| crystal | system | theory | remark | energy of the transition state relative to the gas-phase reactant [eV] |
|---|---|---|---|---|
| acac ligand detachment from Rh(acac)3* to give Rh(acac)2* + acac* on Rh(211) with O preadsorbed at 5.6 × 10¹⁴ atoms/cm² | 1.78 nm² cell, acac: acetylacetonate | optB88-vdW//rev-vdW-DF2 | the same calculation in rev-vdW-DF2 missed its lab check on clean surfaces' barriers; any barrier to entering the layer is left out; DFT didn't follow the whole path | -0.78 |